CaP2N4 [Cc] by r²SCAN -> mean distance from P to its 4 nearest neighbours 1.639 Å
In2Al4As3PSb2 [C2] by HSE06 -> mean distance from P to its 4 nearest neighbours 2.437 Å, mean distance from As to its 4 nearest neighbours 2.542 Å
ordered In0.5Ga0.5As0.25P0.75 [Pm] by r²SCAN -> mean distance from P to its 4 nearest neighbours 2.465 Å
Be2Al2Si2P3N3 [P1] by r²SCAN -> mean distance from P to its 4 nearest neighbours 2.206 Å
CaAsPN4 [Cc] by r²SCAN -> mean distance from P to its 4 nearest neighbours 1.650 Å, mean distance from As to its 4 nearest neighbours 1.783 Å
ordered GaAs0.5P0.5 [Cmmm] by HSE06 -> mean distance from P to its 4 nearest neighbours 2.380 Å
ordered Mg0.5Zn0.5SiSbP [C2] by HSE06 -> mean distance from P to its 4 nearest neighbours 2.407 Å, mean distance from Sb to its 4 nearest neighbours 2.615 Å
InAl7N5AsP2 [Pm] by r²SCAN -> mean distance from P to its 4 nearest neighbours 2.277 Å, mean distance from As to its 4 nearest neighbours 2.356 Å
Ba2Zn4Bi3P [C222] by r²SCAN -> mean distance from P to its 4 nearest neighbours 2.622 Å
In2GaAsPSb [P1] by r²SCAN -> mean distance from P to its 4 nearest neighbours 2.523 Å
Mg2Ge2AsP3 [C2] by r²SCAN -> mean distance from P to its 4 nearest neighbours 2.438 Å, mean distance from As to its 4 nearest neighbours 2.513 Å
Ga4Al2AsP5 [Cm] by r²SCAN -> mean distance from P to its 4 nearest neighbours 2.370 Å, mean distance from As to its 4 nearest neighbours 2.428 Å
CdIn2SiAs2P2 [Fmm2] by HSE06 -> mean distance from P to its 4 nearest neighbours 2.502 Å
ordered Ga0.75Al0.25As0.25Sb0.25P0.5 [Pmm2] by HSE06 -> mean distance from P to its 4 nearest neighbours 2.408 Å
B6AsP3Sb2 [P1] by r²SCAN -> mean distance from P to its 4 nearest neighbours 1.992 Å
Mg4AsPN6 [Cm] by r²SCAN -> mean distance from P to its 4 nearest neighbours 1.662 Å, mean distance from As to its 4 nearest neighbours 1.794 Å
ordered BaScAs0.5P0.5 [Imma] by r²SCAN -> mean distance from P to its 4 nearest neighbours 2.684 Å
Ba2Zn4BiP3 [C222] by r²SCAN -> mean distance from P to its 4 nearest neighbours 2.617 Å
Ag2Hf2NbPO10 [C2] by r²SCAN -> mean distance from P to its 4 nearest neighbours 1.546 Å, mean distance from Nb to its 4 nearest neighbours 1.839 Å
ordered In0.75Ga0.25As0.25P0.75 [Pm] by HSE06 -> mean distance from P to its 4 nearest neighbours 2.516 Å, mean distance from As to its 4 nearest neighbours 2.580 Å
In3Ga3Sb2P4 [Cm] by r²SCAN -> mean distance from P to its 4 nearest neighbours 2.482 Å, mean distance from Sb to its 4 nearest neighbours 2.716 Å
Ga6PNSb4 [C222] by r²SCAN -> mean distance from P to its 4 nearest neighbours 2.533 Å
Al5NP3Sb [Cm] by r²SCAN -> mean distance from P to its 4 nearest neighbours 2.368 Å